First-principles data

Sr3(AsO4)2 (R-3m), electrons | HSE06 + spin-orbit coupling | thermoelectric power at 600 K and a carrier density of 1e+18 cm⁻³: -468 μV K⁻¹ | thermoelectric power at 600 K and a carrier density of 1e+19 cm⁻³: -273 μV K⁻¹ | thermoelectric power at 600 K and a carrier density of 1e+20 cm⁻³: -106 μV K⁻¹
InAlSe3 (Cmc21) | r²SCAN+rVV10 and r²SCAN | maximum e33 over all directions: 0.28 C/m2 | magnitude of dh: 1.3 pC/N | (k_t²)_max: 0.6 % | maximum e31,f of a clamped film: 0.17 C/m2 | max. energy harvesting FoM: 0.31 GPa